DFT results

amorphous SiO2 film surface with an areal OH density of 4.1/nm², 2,2,6,6-tetramethyl-3,5-heptanedione (enol) adsorbed, 1.45 nm² supercell | r²SCAN+rVV10 (remark: not checked against measurements; one patch of a glass that a learned potential made; the slab has a lower form) | E_ads of the molecule (negative = bound): -1.26 eV